Simulation summary

Formula	Space group	Case	Method	Remark	Energy of formation [eV/atom]
RhFeNi2O6	R3	R3 order with 50% unlike pairs	r2SCAN	-	-1.2
C₂₆H₁₂Cl₄GaS₁₄	#11	-	HSE06+D3(BJ)	doubtful: it includes the strain energy of another functional's geometry	0.0